First-principles data

crystal; space group; system; functional; result; expt.
TaNbV2O10; Pm; -1.2% biaxial strain in the (100) plane; r2SCAN meta-GGA; "lowest optical phonon at the zone centre (negative if imaginary) 34.54 cm⁻¹; mean electronic relative permittivity 4.951; long-wavelength refractive index (mean over directions) 2.225"; -
As2 Nb3 P4 Ta3; Cm; -3% biaxial strain in the (001) plane; GGA-PBE; "density of states within about 0.4 eV of the Fermi level 0.212 states/eV per atom; energy relative to the unstrained cell 28.37 meV/atom; mean in-plane stress, positive in tension -9.426 GPa"; -
ordered Hf₀.₅Zr₀.₅CO₄; I4̄m2; at 6 GPa; GGA-PBEsol; volume 9.0 Å³ per atom; -
O2 Ti1; P3₂21; +1.6% uniaxial strain along [1-100], other dimensions held; GLLB-SC; mean electron mass 1.42 electron masses; unstrained O2 Ti1 (anatase, I41/amd): electron mass 1 m_e (smallest effective mass, slightly oxygen-deficient)